Calculated properties

monoclinic CoGeO3(001), t_film = 9.9 Å
functional: r²SCAN
largest spin moment on one atom: 2.632 μB

ScGe2TaO8 [I-4m2, no. 119], neutral hydrogen in an interstitial position (H_i), periodic cell with 24 atoms
functional: B1WC
remark: doubtful: differences from other cells or methods may come from unequal k-meshes, smearings or other settings
largest spin moment on one atom: 0.691 μB

Ta3V3O13 [Cm, no. 8]
functional: PBEsol
remark: doubtful: it relaxed to a cell whose proportions differ from the given one's by over 8%
largest spin moment on one atom: 1.118 μB

YMnGeO5 [P-1]
functional: r2SCAN+rVV10
largest spin moment on one atom: 3.362 μB

wolframite-type MgWO4, rhenium substituting for tungsten (ReW), 1/4 substitution
functional: rev-vdW-DF2
remark: doubtful: differences from other cells or methods may come from unequal k-meshes, smearings or other settings
largest spin moment on one atom: 0.655 μB

CrPd2O6 [C2/m, no. 12]
functional: HSE06
largest spin moment on one atom: 2.293 μB

ScVO3(001) [Pnma, no. 62], t_film = 10.0 Å
functional: r2SCAN+rVV10
largest spin moment on one atom: 1.584 μB

InMnBr3 [Pnma]
functional: PBEsol
largest spin moment on one atom: 4.424 μB

Sn2Nb2O7 [C2/m], Ga substituting for Sn, 25% Ga
functional: PBEsol
remark: doubtful: differences from other cells or methods may come from unequal k-meshes, smearings or other settings
largest spin moment on one atom: 0.186 μB

La3ScO6 [Amm2, no. 38], neutral lanthanum vacancy (VLa) (site 2 of 2), periodic cell with 30 atoms
functional: PBEsol
largest spin moment on one atom: 0.549 μB

InFeIr2O7 [Imma, no. 74]
functional: HSE06
remark: not the ground state; doubtful
largest spin moment on one atom: 4.175 μB

GdH2O2Cl [P21/m, no. 11]
functional: r²SCAN
largest spin moment on one atom: 6.761 μB